DFT results

compound  case  method  remark  energy relative to the polar form [meV per 10-atom cell]
CuInP2S6-type monolayer of AgLaP2Se6  zero polar displacement, variable-cell relaxed  PBEsol  not checked against measurements  205.86